Crystal; System; Theory; Remark; (+1/0) charge transition level above the VBM of amorphous InGaZnO4 [eV]
Zn interstitial at the a-SiO2/a-InGaZnO4 interface, structural model 2; d = 0.7 Å from interface 1 into a-SiO2, bonding: 4 O (q = +2), 4 O (q = 0); TASK; "one site in one model; a metastable level in HSE06; includes a wider rearrangement of the stack; the same calculation in HSE06 missed its lab check"; 1.36